When a neutral vacancy on the Se sublattice (site 1 of 3) in a sheet of Hf2Pt3S7Se3 (30-atom supercell) is calculated with HSE06 (remark: doubtful), the ionization potential is 5.78 eV. We ran PBEsol on ScAl2N3 (Cm) and found that its volume is 11.6 Å³/atom. When Nb replacing Ta in Pd3Ta2 (No. 139) (1-in-10 replacement) is calculated with r2SCAN+SOC, the density of states within about 0.4 eV of the Fermi level is 0.662 states/eV per atom. We ran MS2 on FeO6RuSr2 (No. 225) and found that its volume is 12.1 Å³/atom. When the (10-10) surface of delafossite AgInO2 (R-3m) (3.8 Å film) is calculated with WC (remark: doubtful: it includes the strain energy of another functional's geometry), the surface energy is 1.44 J/m2. We ran r2SCAN on neutral antisite Tl on the Sb sublattice (site 2 of 2) in AuSbTl (No. 33) (24-atom supercell) and found that its density of states within about 0.4 eV of the Fermi level is 0.329 states/eV per atom. When Ni2Si3V (No. 115) is calculated with PBEsol, the volume is 13.2 Å³/atom. We ran MACE-MPA-0+D3(BJ) (machine-learned potential) on CdHgMg4Se6 (No. 1) and found that its volume is 27.1 Å³/atom.